1. Ga2Al2N3P (Cmm2): MACE-MPA-0 (machine-learned potential) lowest optical phonon frequency at Γ (imaginary shown as negative) 130.6 cm⁻¹
2. L10 AuCu (P4/mmm), -2.4% uniaxial strain along [001], other dimensions held: N12 (remark: doubtful: the k-mesh, or the interpolation on it, may be too coarse) strain energy 6.043 meV/atom, uniaxial normal stress (compression negative) -4.239 GPa
3. Pb2Zn2BiSbF2 (P4mm): HSE N(E) within ~0.2 eV of EF 0.093 states/eV per atom
4. BaSr2Pb3Se4S2 (C2): DFT-LDA (remark: doubtful: it includes the strain energy of another functional's geometry) ΔHf -1.31 eV/atom
5. CaPdTe (F-43m): PET-OMat-S (machine-learned potential) (remark: without LO-TO splitting) top zone-centre optical mode 179 cm⁻¹
6. LaTaO4 (I4_1/amd): GGA-PBEsol Tr(κL)/3 at 300 K 5.055 W/(m·K), lattice thermal conductivity perpendicular to the c axis at 300 K 4.379 W/(m·K), c-axis component of the lattice thermal conductivity tensor at 300 K 6.406 W/(m·K), isotopically pure lattice thermal conductivity κ_pure at 300 K, averaged over x, y and z 5.056 W/(m·K)
7. In7P2As3Sb2 (R3m), -1.5% uniaxial strain along [1-100]: HSE strain energy 1.793 meV/atom, uniaxial normal stress (compression negative) -1.255 GPa
8. CdBi2HfO6 (R3): SevenNet-0 (machine-learned potential) (remark: without LO-TO splitting) top zone-centre optical mode 621 cm⁻¹
9. CdIn2SiN4 (I-42m): GW (G0W0@HSE06) calculated electronic band gap 1.78 eV
10. CaAs2 (P2_1/m): r²SCAN minimum pair distance r_min around Ca sites 3.040 angstrom
11. Hf3Sc5In (Imm2): GGA-PBEsol volume 22.2 A^3/atom
12. CaGa2Se2Te2 (Cccm): r²SCAN average electron effective mass 0.34 m0
13. Al3BP4 (Pmm2): SevenNet-0 (machine-learned potential) volume 18.3 A^3/atom
14. Tl2Se (P-3m1): r²SCAN a 4.452 angstrom, c 5.814 angstrom, volumetric mass density 8.115 g/cm^3, mean nearest-neighbour distance 3.050 angstrom [experiment: Tl2Se (tetragonal, P4/n): density 9.05 g/cm³]
15. BeInAlSeS3 (P1): mBEEF calculated electronic band gap 2.62 eV
16. Ba2CuNiO4 (C2/m): SevenNet-l3i5+D3(BJ) (machine-learned potential) (remark: without LO-TO splitting) top zone-centre optical mode 559 cm⁻¹
17. MoSi2C3 (P3m1): HSE N(E) within ~0.2 eV of EF 0.163 states/eV per atom, polycrystalline shear modulus in the Voigt-Reuss-Hill approximation 142.3 GPa, E_VRH 355.1 GPa, elastic constant C11 465.9 GPa, elastic constant C12 137.7 GPa, elastic constant C13 100.8 GPa
18. SiGe (P21), -1% uniaxial strain along [100]: HSE calculated minimum vertical band gap 1.476 eV
19. AgZnSH (R-3m), on the lattice of NaZnSH: GGA-PBEsol (remark: without LO-TO splitting) top zone-centre optical mode 1348 cm⁻¹
20. Lu2PdAg (P4/mmm): GGA-PBEsol bulk modulus K 95 GPa
21. V2MoO8 (Cmm2), +2% uniaxial strain along [100], other dimensions held: HSE calculated minimum vertical band gap 2.643 eV
22. MgSnSeO6 (P312): r2SCAN+D3(BJ) (remark: doubtful) hole effective mass (harmonic mean over directions) 3.853 m0
23. W2CuGa (Pmmm): optPBE-vdW ΔHf 0.31 eV/atom
24. B3 CaO: OFR2 calculated electronic band gap 3.27 eV [experiment: CaO (NaCl type, Fm-3m): band gap 7.0 eV (approximate value)]